First-principles data

With PET-OMat-S (machine-learned potential), we obtain for Ti2Ga3B in Imm2, orthorhombic a highest zone-centre vibration of the computed cell of 592.6 cm⁻¹. Calculations on Ca2SnS3 in C2/c (on the lattice of Sr2SnS3) with GGA-PBEsol yield a highest zone-centre vibration of the computed cell of 219.0 cm⁻¹. With PET-OMAD-S (machine-learned potential), we obtain for Rh2IrCu3 in Amm2, orthorhombic a highest zone-centre vibration of the computed cell of 260.6 cm⁻¹. With HSE, we obtain for GeO2 in Pa-3 a highest zone-centre vibration of the computed cell of 732.5 cm⁻¹. With PET-OMAD-S (machine-learned potential), we obtain for Pb4GeCSn2 in R3m a highest zone-centre vibration of the computed cell of 576.6 cm⁻¹. With r2SCAN+D3(BJ), we obtain for BiSI in P3m1 a highest zone-centre vibration of the computed cell of 240.2 cm⁻¹. Calculations on BaSrCu4O6 in C2/m with r²SCAN (remark: doubtful: differences from other cells or methods may come from unequal k-meshes, smearings or other settings) yield a highest zone-centre vibration of the computed cell of 605.6 cm⁻¹. With MACE-MPA-0 (machine-learned potential), we obtain for LaFeMoC2 in I-4m2, tetragonal a highest zone-centre vibration of the computed cell of 505.9 cm⁻¹ and an energy of mixing from LaFe2C2 and LaMo2C2 in the I4/mmm structure of 28.02 meV/atom. With GGA-PBEsol, we obtain for ZrTiAg2In2 in P-4m2, tetragonal a highest zone-centre vibration of the computed cell of 214.5 cm⁻¹ and an energy of mixing from ZrAgIn and TiAgIn in the F-43m structure of 9.241 meV/atom. With HSE, we obtain for scheelite-type ScVO4 in I41/a a highest zone-centre vibration of the computed cell of 868.4 cm⁻¹. Calculations on ZnHgSnGeP4 in I-4, tetragonal with HSE yield a highest zone-centre vibration of the computed cell of 386.8 cm⁻¹ and an energy of mixing from Hg2SnGeP4 and Zn2SnGeP4 in the I-4 structure of -3.627 meV/atom. Calculations on Cu2ZnICl3 in Cm, monoclinic with r²SCAN yield a highest zone-centre vibration of the computed cell of 264.9 cm⁻¹ and an energy of mixing from Cu2ZnI4 and Cu2ZnCl4 in the P-42m structure of 10.66 meV/atom. Calculations on VIrRhZn in Imm2, orthorhombic with MACE-MPA-0 (machine-learned potential) yield a highest zone-centre vibration of the computed cell of 209.8 cm⁻¹. With r2SCAN+D3(BJ)-ATM, we obtain for c-ZrO2 a highest zone-centre vibration of the computed cell of 695.2 cm⁻¹. Calculations on Al3InP2AsSb in P1, triclinic with HSE yield a highest zone-centre vibration of the computed cell of 428.3 cm⁻¹ and an energy of mixing from In4P2AsSb and Al4P2AsSb in the I-4 structure of 3.807 meV/atom. With LDA, we obtain for ScN in P42/mnm, tetragonal a highest zone-centre vibration of the computed cell of 655.3 cm⁻¹.